Simulation summary

Calculations on magnesite (CMgO₃) (at 9 GPa) with HSE06@PBE yield a computed lowest direct band-gap energy E_dir of 7.665 eV. With DFT-PBEsol, we obtain for C₂Ca-I (uniaxial strain ε = +1.5% along [110]) a computed lowest direct band-gap energy E_dir of 2.142 eV. Calculations on C (space group Fd-3m) (at 15 GPa) with HSE06@PBE yield a computed lowest direct band-gap energy E_dir of 7.052 eV. In the lab, C (diamond, Fd-3m) at ambient pressure shows a smallest direct gap of 7.3 eV (Γ25'v to Γ15c). Calculations on rhombohedral KNbO3 (space group R3m) (-2.25% biaxial strain in the (0001) plane) with HSE06@PBE yield a computed lowest direct band-gap energy E_dir of 4.584 eV.